First-principles data

According to DFT-HSE06, a Ca–As defect pair (Ca_Ga–As_N) in GaN (charge +2, spin 1/2, about C1 symmetry, nucleus: N with 1 As at 1.88 Å, 2 Ga at 1.95 to 1.96 Å and 1 Ca at 2.22 Å, 1.88 Å from the atom with the most spin) has a smallest-magnitude principal value of the ¹⁴N hyperfine tensor of -0.85 MHz, a ¹⁴N principal hyperfine coupling constant (middle by magnitude) of -1.71 MHz, a principal ¹⁴N hyperfine coupling constant of largest magnitude of 16.2 MHz and a core-polarization correction to the ¹⁴N Fermi-contact hyperfine coupling of -5.25 MHz.
At the DFT-HSE06 level, a Ni-for-B substitution in BN (F-43m, cubic) (charge +1, spin 1, about Cs symmetry, nucleus: N with 3 B at 1.53 to 1.57 Å and 1 Ni at 1.77 Å, 1.77 Å from the atom with the most spin, mean of 2 alike) shows a smallest-magnitude principal value of the ¹⁴N hyperfine tensor of 0.96 MHz, a ¹⁴N principal hyperfine coupling constant (middle by magnitude) of 3.18 MHz, a principal ¹⁴N hyperfine coupling constant of largest magnitude of 19.9 MHz and a core-polarization correction to the ¹⁴N Fermi-contact hyperfine coupling of -5.92 MHz.